Computed values

At the DFT-r2SCAN level, YMg5 [P-62m] shows an ε_1 at 633 nm of -9.6 and an ε_2 at 633 nm of 21.
According to r2SCAN+rVV10, NaBiSnCl6 [P-31c] has an occupation n_6s per Bi atom of 2.0, a normalized first moment of the occupied Bi 6s projected density of states about the VBM of -9.86 eV, an occupation n_6p per Bi atom of 1.8, an occupation n_5s per Sn atom of 1.9, a normalized first moment of the occupied Sn 5s projected density of states about the VBM of -4.77 eV and an occupation n_5p per Sn atom of 1.3.